## ordered Mn<sub>3</sub>Ge<sub>0.5</sub>Si<sub>0.5</sub> (space group #123)
DFT (PBE) results
remark: not the ground state
electronic DOS in a window of about ±0.2 eV centered on the Fermi energy: 1.100 states/eV per atom
spin polarisation near the Fermi level: 51.66 %
maximum site-projected spin moment: 1.864 Bohr magnetons

## ordered Cs<sub>0.5</sub>Rb<sub>0.5</sub>I<sub>4</sub> (space group #7), +1% (001) biaxial strain
HSE06@PBE results
theoretical E<sub>g</sub>^dir: 2.655 eV

## ordered Si<sub>2.5</sub>Ge<sub>0.5</sub>C<sub>2</sub> (space group #160), under 8 GPa
DFT (PBEsol) results
cell parameter a: 3.009 Å
lattice constant c: 43.72 Å
density ρ: 3.795 g cm⁻³
nearest-neighbor distance averaged over all atoms: 1.910 Å
shortest Si nearest-neighbour distance: 1.844 Å
maximum first-shell bond length around silicon: 1.887 Å

## As<sub>2</sub>Ga<sub>3</sub>P (space group #156), under 4 GPa
DFT (PBE) results
theoretical energy band gap: 0.66 eV